Calculated properties

Compound	Symmetry	Case	Functional	Result
Au3MoTe3	Pm	start: r²SCAN	G0W0 from r2SCAN	G0W0 electron lifetime at 2 eV 9.3 fs; inelastic mean free path of electrons at 2 eV from one-shot GW 3.2 nm; inelastic lifetime τ of 2 eV holes in the G0W0 approximation 11.6 fs; hole IMFP at 2 eV (G0W0) 2.8 nm; inelastic mean free path of electrons at 5 eV from one-shot GW 1.3 nm
Be2Au	No. 194	-	G0W0 from r2SCAN	G0W0 electron lifetime at 2 eV 16.5 fs; inelastic mean free path of electrons at 2 eV from one-shot GW 8.6 nm; inelastic mean free path of electrons at 5 eV from one-shot GW 2.9 nm; inelastic lifetime τ of 2 eV holes in the G0W0 approximation 15.6 fs; hole IMFP at 2 eV (G0W0) 10.7 nm
HfTiN2	R-3m	-	G0W0 from r2SCAN	G0W0 electron lifetime at 2 eV 3.4 fs; inelastic mean free path of electrons at 2 eV from one-shot GW 1.3 nm; inelastic mean free path of electrons at 5 eV from one-shot GW 0.7 nm; inelastic lifetime τ of 2 eV holes in the G0W0 approximation 4.2 fs; hole IMFP at 2 eV (G0W0) 3.6 nm
L12 AlCu3	-	-	G0W0 from r2SCAN	G0W0 electron lifetime at 2 eV 17.2 fs; inelastic mean free path of electrons at 2 eV from one-shot GW 15.1 nm; inelastic mean free path of electrons at 5 eV from one-shot GW 3.9 nm; inelastic lifetime τ of 2 eV holes in the G0W0 approximation 22.4 fs; hole IMFP at 2 eV (G0W0) 6.9 nm